Computed values

Al2PTaO8 (Cmmm) by DFT (r2SCAN) → hole mass (harmonic mean over directions) 1.856 m_e
ZnSiPSb (I212121) by DFT-PBEsol → hole mass (harmonic mean over directions) 0.160 m_e, shear modulus (Hill average) 39.92 GPa, Young's modulus (Hill average) 100.7 GPa, highest zone-centre vibration of the computed cell 422.0 cm⁻¹, Poisson's ratio (Hill average) 0.261, longitudinal speed of sound in a polycrystal 5.224 km/s
KTlI2 (R3m) by TASK → hole mass (harmonic mean over directions) 1.525 m_e
ordered Be2Zn0.5Cd0.5Se3 (P1) by DFT (r2SCAN) → hole mass (harmonic mean over directions) 0.382 m_e, highest zone-centre vibration of the computed cell 516.4 cm⁻¹, energy of mixing from Be2ZnSe3 and Be2CdSe3 in the Cc structure 5.605 meV/atom
Ag2CdSnSe2S2 (Pm) by hybrid DFT (HSE06) (remark: doubtful: the gap is so narrow that the bands may be inverted) → hole mass (harmonic mean over directions) 0.247 m_e
H6O2ICl (R3m) by vdW-DF-C09 (remark: doubtful: it relaxed to a cell whose proportions differ from the given one's by over 8%) → hole mass (harmonic mean over directions) 1.371 m_e, shear modulus (Hill average) 9.27 GPa, Young's modulus (Hill average) 23.53 GPa, elastic constant C11 44.64 GPa, elastic constant C12 18.95 GPa, elastic constant C13 12.03 GPa
ordered Mg0.5Zn0.5Se0.5Te0.5 (Cc) by r²SCAN+D3(BJ)+SOC → hole mass (harmonic mean over directions) 0.393 m_e, energy of mixing from Zn2SeTe and Mg2SeTe in the I-42d structure 12.59 meV/atom
CsKPdBr4 (I-4m2) by DFT (r2SCAN) → hole mass (harmonic mean over directions) 3.324 m_e, highest zone-centre vibration of the computed cell 241.6 cm⁻¹, energy of mixing from Cs2PdBr4 and K2PdBr4 in the I4/mmm structure 18.43 meV/atom
AgInSe2O8 (C2/m) by DFT-PBEsol (remark: doubtful) → hole mass (harmonic mean over directions) 3.417 m_e
ordered Cd0.8Zn0.2S0.6Se0.4 (R3m) by DFT (r2SCAN) → hole mass (harmonic mean over directions) 0.394 m_e
ZnCd5S4Te2 (P1) by AK13 (remark: doubtful) → hole mass (harmonic mean over directions) 0.515 m_e
LiBa2CuAs2 (P-6m2) by DFT-PBEsol → hole mass (harmonic mean over directions) 0.125 m_e, shear modulus (Hill average) 33.04 GPa, Young's modulus (Hill average) 80.74 GPa, elastic constant C11 98.55 GPa, elastic constant C12 25.03 GPa
ordered MgSn0.5Ge0.5P2 (I-4) by DFT (r2SCAN) → hole mass (harmonic mean over directions) 0.337 m_e, shear modulus (Hill average) 32.52 GPa, Young's modulus (Hill average) 84.06 GPa, highest zone-centre vibration of the computed cell 382.1 cm⁻¹, energy of mixing from MgGeP2 and MgSnP2 in the I-42d structure 4.666 meV/atom, Poisson's ratio (Hill average) 0.292
ordered In0.25Al0.75P0.5Sb0.25As0.25 (Cm) by DFT (LDA) → hole mass (harmonic mean over directions) 0.399 m_e
AgHgPSe4 (Pc) by DFT-PBEsol → hole mass (harmonic mean over directions) 0.834 m_e, shear modulus (Hill average) 16.54 GPa, Young's modulus (Hill average) 43.00 GPa, highest zone-centre vibration of the computed cell 406.9 cm⁻¹, Poisson's ratio (Hill average) 0.300, longitudinal speed of sound in a polycrystal 2.993 km/s
ordered Hg0.75Zn0.25S0.25Te0.75 (R3m) by DFT (r2SCAN) (remark: doubtful: the gap is so narrow that the bands may be inverted) → hole mass (harmonic mean over directions) 0.159 m_e
In4LiI5 (R-3m) by DFT-PBEsol → hole mass (harmonic mean over directions) 0.258 m_e
Zn3SeTe2 (P63mc) by DFT-PBEsol → hole mass (harmonic mean over directions) 0.209 m_e, shear modulus (Hill average) 24.56 GPa, Young's modulus (Hill average) 63.93 GPa, elastic constant C11 88.10 GPa, elastic constant C12 39.72 GPa
KLiMgTe2 (I-4m2) by DFT (LDA) → hole mass (harmonic mean over directions) 0.661 m_e
CdInGaSe2Te2 (C2) by r²SCAN+SOC → hole mass (harmonic mean over directions) 0.258 m_e
ordered Cd0.25Zn0.75Te0.5Se0.5 (Pmm2) by DFT (r2SCAN) (remark: doubtful) → hole mass (harmonic mean over directions) 0.262 m_e
Cu2MnTiS2Se2 (Fmm2) by r²SCAN+rVV10 (remark: not the ground state; doubtful) → hole mass (harmonic mean over directions) 0.585 m_e
LiTiIrSn (F-43m) by DFT (LDA) → hole mass (harmonic mean over directions) 0.798 m_e, shear modulus (Hill average) 78.68 GPa, Young's modulus (Hill average) 205.1 GPa, elastic constant C11 240.7 GPa, elastic constant C12 140.8 GPa
SrCd2As2O8 (R-3) by AK13 (remark: doubtful) → hole mass (harmonic mean over directions) 5.615 m_e